Simulation summary

| Compound | Space group | Case | Method | Remark | Result | experiment |
|---|---|---|---|---|---|---|
| Sn₇S₂Se₂Te₃ | C2/m, monoclinic | -3% uniaxial strain along [100] | DFT-PBEsol | - | mean atomic volume 27.0 Å³ per atom | - |
| Sr₃SnS | Pm3̄m, cubic | - | DFT-HSE06 | - | mean atomic volume 35.8 Å³ per atom | - |
| CGa₄I₆O | R3m, rhombohedral | at 1 GPa | DD-r²SCANH+SOC | - | calculated energy band gap 2.52 eV | - |
| Ta₂Ru₂Al | P4/mbm, tetragonal | - | DFT-r2SCAN | - | calculated energy band gap 0.00 eV | - |
| BaCdBiH | P4/nmm, tetragonal | - | TASK | - | calculated minimum vertical band gap 0.168 eV | - |
| Au5Al | P4/mmm | -0.8% biaxial strain in the (001) plane | DFT-PBEsol | doubtful | energy difference ΔE with respect to the unstrained lattice 0.952 meV per atom | - |
| wurtzite MgTe | P6₃mc, hexagonal | - | PBE0 | - | calculated minimum vertical band gap 3.955 eV | band gap 3.49 eV (β, wurtzite, direct) |
| Ga4BP5 | I-4m2 | - | DFT-PBEsol | - | E_form -0.28 eV atom⁻¹ | - |
| Ba4YBiO8 | Cmmm | - | DFT-r2SCAN | - | mean atomic volume 17.8 Å³ per atom | - |
| CdPbBiSb | I212121 | - | PET-OMat-S (machine-learned potential) | without LO-TO splitting | maximum zone-center phonon frequency (no LO-TO splitting) 145 1/cm | - |
| Li2YScTe4 | Imma | - | DFT-r2SCAN | - | E_form -1.47 eV atom⁻¹ | - |
| Sn2C | Fm-3m | - | PET-MAD-S 1.6 (machine-learned potential) | - | mean atomic volume 20.2 Å³ per atom | - |